Calculated properties

crystal  symmetry  method  film's extinction coefficient k at 248 nm  film's refractive index n at 248 nm
Ag2Cd2GaAlTe3Se3  P1  r2SCAN with the gap of HSE06, with independent particles  1.60  2.82
Sr2ZnReO6  I4/m  r2SCAN, with independent particles  1.09  1.68
Bi4WO8Te  Pnc2  r2SCAN with the gap of HSE06, with independent particles  1.81  2.77
SrCa2MgTe4  R-3m  r2SCAN with the gap of HSE06, with independent particles  1.94  2.77
MgTiN2  R-3m  r2SCAN with the gap of HSE06, with independent particles  0.69  2.46
Bi8Te9  R-3m  r2SCAN+rVV10, with independent particles  1.85  0.60
LiCuIn2Te4  I-4  r2SCAN with the gap of HSE06, with independent particles  1.78  2.55
BaCa2PN  P6_3/mmc  r2SCAN with the gap of HSE06, with independent particles  2.14  2.45
high-pressure delta-V2O5  -  r2SCAN+U with the gap of HSE06, with independent particles  1.90  2.78
BiAuO2  Pnma  r2SCAN with the gap of HSE06, with independent particles  1.30  2.73
CaMgCd2Te4  Pmn21  r2SCAN with the gap of HSE06, with independent particles  1.65  2.67
Ag4Cd4Ga3AlTe6Se6  P2  r2SCAN with the gap of HSE06, with independent particles  1.65  2.79
BiCuOSe  P4/nmm  r2SCAN+rVV10 with the gap of HSE06, with independent particles  1.46  2.62
Cu2PdO4  Imma  r2SCAN+U with the gap of HSE06, with independent particles  1.91  2.31
SrLa2Se4  I-42d  r2SCAN with the gap of HSE06, with independent particles  1.61  2.84
sulvanite-type Cu3TaSe4  -  r2SCAN with the gap of HSE06, with independent particles  1.46  2.09